Simulation summary

Compound & Symmetry & System & experiment & Functional & Remark & Result \\
\hline
Hf3Pd & Pm-3n & - & - & SCAN+rVV10 & - & cell volume per atom 19.0 Å³/atom \\
Ga$_{4}$TeSe$_{3}$ & R3m, no. 160 & - & - & GLLB-SC & - & calculated band gap E$_{g}$ 1.55 eV \\
Tl$_{3}$BiTe$_{4}$ & I4/mmm, no. 139 & - & - & DFT-PBEsol & - & cell volume per atom 32.1 Å³/atom \\
CaRuCuSi$_{2}$ & I-4m2, no. 119 & (001)-plane biaxial strain: -1.5%, cell clamped out of plane & - & PET-OMat-S (machine-learned potential) & - & elastic strain energy 5.573 meV/atom; mean in-plane stress σ$_{∥}$ (positive = tensile) -3.730 GPa \\
9R perovskite barium metasilicate & - & under biaxial strain of -0.75% in the (0001) plane & - & DFT-PBEsol & - & electron effective mass m* 0.42 m₀ \\
LiTiRhSn & F-43m & - & - & MACE-MPA-0 (machine-learned potential) & without LO-TO splitting & highest-frequency Γ mode without LO–TO splitting 417 cm-1 \\
Al$_{3}$Ga$_{3}$P$_{2}$As$_{4}$ & P3m1, no. 156 & - & - & hybrid DFT (HSE06) & - & calculated band gap E$_{g}$ 1.78 eV \\
AgCo2AlTe4 & I-42m & - & - & DFT-PBEsol & not the ground state; doubtful: the cell is unstable against strain in DFT & B$_{0}$ 67 GPa \\
BaLaPSe & R3m, no. 160 & with the lattice vectors of SrLaPSe & - & PBEsol+D3(BJ) & - & reciprocal of the direction-averaged inverse hole effective mass 0.534 m₀ \\
AlB$_{2}$N$_{2}$P & P3m1, no. 156 & - & - & DFT-PBEsol & - & ΔE$_{f}$ -0.69 eV/atom \\
Ba2OsP2 & I4/mmm & - & - & DFT (r2SCAN) & - & a 4.623 Å; c 14.55 Å; crystallographic density D$_{x}$ 5.626 g/cm³; mean distance to the closest neighbouring atom 2.626 Å; d$_{min}$(Os–first shell) 2.203 Å; d$_{max}$ from Os to its first coordination shell 2.203 Å \\
MgNiGa & I4mm & - & - & PET-OMat-S (machine-learned potential) & - & elastic stiffness coefficient c$_{44}$ 67.34 GPa; Poisson's ratio (Voigt–Reuss–Hill average) 0.286; longitudinal acoustic velocity (polycrystalline average) 4.843 km/s; speed of sound (shear waves, polycrystal) 2.650 km/s; Debye temperature from elastic constants 358.0 K \\
Zr2PtS6 & P-31m & +2% biaxial strain in the (0001) plane & - & DFT (LDA) & - & cell volume per atom 21.0 Å³/atom \\
Nb$_{4}$Mo$_{3}$Ru & Pmmm, no. 47 & - & - & PET-OMat-S (machine-learned potential) & - & frequency of the lowest Γ-point optical mode (negative values denote imaginary frequencies) 100.7 cm-1 \\
La$_{2}$Pt$_{2}$CuAuZn$_{4}$ & P-4m2, no. 115 & under uniaxial strain of +0.75% in the [110] direction & - & DFT (r2SCAN) & - & cell volume per atom 19.4 Å³/atom \\
bismuth fluoride & P6$_{3}$/mmc, no. 194 & P = 7.5 GPa & - & HSE06+BSE & - & median optical excitation energy 7.362 eV \\
K2TiBr6 & I4/m & - & - & DFT (LDA) & - & cell volume per atom 27.5 Å³/atom \\
Na2CN2 & C2/m & - & - & DFT (r2SCAN) & - & reciprocal of the direction-averaged inverse hole effective mass 2.526 m₀ \\
Co$_{2}$PtPdSi$_{2}$ & P-4m2, no. 115 & - & - & hybrid DFT (HSE06) & - & calculated band gap E$_{g}$ 0.00 eV \\
copper metavanadate & P-1, no. 2 & under biaxial strain of -0.8% in the (001) plane & - & rMS-RPBEl & - & net magnetization 0.11 μ_B/atom \\
B2 CoFe & Pm-3m, no. 221 & under uniaxial strain of -0.8% in the [001] direction & unstrained CoFe (Pm-3m): ordered moment 2.9 μB (for Fe) & DFT (r2SCAN) & - & electronic DOS in a window of about ±0.2 eV centered on the Fermi energy 0.346 states/eV per atom; mean Fermi speed 6.636 10⁵ m/s; spin polarization near E$_{F}$ -25.69 %; largest local magnetic moment (spin contribution) 3.093 Bohr magnetons; m$_{L}$ (most magnetic element) 0.044 Bohr magnetons; elastic strain energy 0.443 meV/atom \\
BaCd$_{2}$ & P6/mmm, no. 191 & - & - & PET-OMAD-S (machine-learned potential) & - & Voigt–Reuss–Hill shear modulus 11.73 GPa; Young's modulus E in the Hill approximation 30.83 GPa; Poisson's ratio (Voigt–Reuss–Hill average) 0.314; longitudinal acoustic velocity (polycrystalline average) 2.580 km/s; speed of sound (shear waves, polycrystal) 1.344 km/s; Debye temperature from elastic constants 142.7 K \\
MgMn4S3Se2 & R3m & - & - & DFT-PBEsol & not the ground state & cell volume per atom 22.8 Å³/atom \\
Cu$_{2}$CdO$_{4}$ & I4$_{1}$/a, no. 88 & - & - & hybrid DFT (HSE06) & - & ΔE$_{f}$ -0.61 eV/atom \\
NaAlSnPbO$_{6}$ & R3, no. 146 & - & - & DFT (r2SCAN) & - & ΔE$_{f}$ -1.98 eV/atom \\
Fr$_{3}$RbNa$_{2}$BiAs & P3m1, no. 156 & with the lattice vectors of Cs$_{3}$RbNa$_{2}$BiAs & - & HSE12s & - & calculated direct gap E$_{g}$,dir 0.383 eV \\
Co2AgGe4 & R-3m & - & - & DFT (r2SCAN) & - & cell volume per atom 15.6 Å³/atom \\
Ge$_{3}$Si$_{4}$ & C2/m, no. 12 & with the lattice vectors of Pt$_{3}$Si$_{4}$ & - & vdW-DF-cx & - & electronic DOS in a window of about ±0.2 eV centered on the Fermi energy 0.401 states/eV per atom \\
CoAg$_{4}$Cu$_{3}$ & P3m1, no. 156 & under biaxial strain of -1.5% in the (10-10) plane & - & MACE-MPA-0 (machine-learned potential) & - & elastic strain energy 3.324 meV/atom; mean in-plane stress σ$_{∥}$ (positive = tensile) -2.401 GPa \\
TiW2Al6 & C222 & at 9 GPa & - & SOGGA & - & electronic DOS in a window of about ±0.2 eV centered on the Fermi energy 0.766 states/eV per atom \\
Nb$_{2}$TiWC$_{4}$ & P3m1, no. 156 & - & - & hybrid DFT (HSE06) & - & calculated band gap E$_{g}$ 0.00 eV \\
Ba$_{2}$TiGeO$_{6}$ & P4/mmm, no. 123 & - & - & evGW0@PBEsol & - & energy at which optical absorption first reaches 10 per micrometre 5.075 eV; optical reflectance for 589 nm light 13.38 %; n at 589 nm 2.153; optical extinction coefficient at a wavelength of 589 nm 0.000; n at 193 nm 1.784; optical extinction coefficient at a wavelength of 193 nm 1.218 \\